Computed values

1. wurtzite aluminum nitride [P6_3mc], +2.4% shear strain between [0001] and [1-100]: HSE06 calculated lowest direct bandgap 5.367 eV; vs lab value: unstrained AlN (adamantine, P63mc): band gap = 6.2 eV (300 K)
2. KTlBr2 [P-3m1]: PBEsol C33 31.06 GPa, C44 11.94 GPa, Voigt-Reuss-Hill Poisson ratio ν_VRH 0.327, longitudinal acoustic velocity (polycrystalline average) 2.393 km/s, aggregate shear-wave velocity V_S 1.214 km/s, Debye temperature from elastic constants 123.4 K
3. Mg2Li [P6_3/mmc], +2% uniaxial strain along [0001]: MEAM (force field) energy relative to the unstrained structure 0.927 meV atom⁻¹, uniaxial tensile stress (negative in compression) 0.649 GPa
4. La8N4S3Se3 [Pm]: PBEsol formation energy per atom -1.93 eV atom⁻¹
5. TiMoCoAl5 [P4/mmm]: PBE D_calc 4.767 g cm⁻³, mean nearest-neighbour distance 2.649 Å, a 3.746 Å, cell parameter along the c axis 8.384 Å, mean distance between the molybdenum site and the 12 closest atoms 2.791 Å
6. Sc (scandium) [R-3m]: SCAN (remark: doubtful: it includes the strain energy of another functional's geometry) ΔE vs. HCP 18.84 meV atom⁻¹
7. Gd4Pd3Bi8 [P-4m2]: PBE+U net magnetization 0.00 μB per atom
8. Zn2As2O7 (zinc pyroarsenate) [C2/m]: HSE06 calculated lowest direct bandgap 4.426 eV
9. WZrN2 [P-3m1]: MACE-MPA-0 (machine-learned potential) formation energy per atom -0.69 eV atom⁻¹
10. Pb4Zn2SeTe5 [Pm], -1.6% biaxial strain in the (010) plane: PET-MAD-S 1.6 (machine-learned potential) energy relative to the unstrained structure 2.875 meV atom⁻¹, mean biaxial stress (tension positive) -0.858 GPa
11. ordered Cd0.5Zn0.5S [P3m1], -1.2% uniaxial strain along [0001]: PBEsol a 3.953 Å, cell parameter along the c axis 6.453 Å, D_calc 4.601 g cm⁻³, mean nearest-neighbour distance 2.368 Å, shortest Cd nearest-neighbour distance 2.480 Å, longest Cd bond length in the first coordination shell 2.504 Å
12. AlGaAsSb [Pmm2]: r2SCAN volume per atom 25.9 A^3/atom